Simulation summary

hexagonal CsBrF2 (space group P63/mmc, No. 194); hybrid DFT (HSE06); calculated E_gap 4.91 eV
InNbP2O8 (space group C2/m), at 9 GPa; hybrid DFT (HSE06); calculated lowest direct band-gap energy E_dir 1.614 eV; median optical transition energy E_med 7.053 eV